Calculated properties

## In3NSb2 (I-4m2, tetragonal)
HSE06 results
calculated bandgap energy: 0.00 eV

## ScAlN2 (P4/mmm, tetragonal), (001) biaxial strain, ε = -1.2%
HSE06 results
calculated bandgap energy: 1.77 eV

## Cs2NaAsBr6 (Fm-3m)
DD-PBE0 results
calculated bandgap energy: 4.08 eV

## MgTiNiCu (F-43m)
HSE06 results
calculated bandgap energy: 0.00 eV